Computed values

When Sr₃In₂Si₄ [C2/m] is calculated with DFT-r2SCAN, the CIE L* is 75, the CIELAB a* is 2, the CIELAB b* (+ yellow, − blue) is -3 and the C* is 4. When Cs2LiGaF6 [P-3m1] is calculated with DFT-r2SCAN, the compression modulus is 29 GPa. We ran r2SCAN+rVV10 on K₃Ac₂BiS₆ [C2/m] and found that its mean K Bader volume is 21.5 Å^3, its mean Bi Bader volume is 22.9 Å^3, its mean Ac Bader volume is 25.0 Å^3 and its mean S Bader volume is 35.8 Å^3. We ran r2SCAN+rVV10 on CsPdNpTe3 [P21/m] and found that its electric field gradient V_zz at Cs is -4.63 ×10²¹ V/m², its (V_xx − V_yy)/V_zz at the Cs site is 0.51, its magnitude of C_Q(Cs) is 0.384 MHz, its highest zero-field quadrupole resonance frequency of the Cs nuclei is 0.080 MHz, its electric field gradient V_zz at Pd is -10.6 ×10²¹ V/m² and its (V_xx − V_yy)/V_zz at the Pd site is 0.90.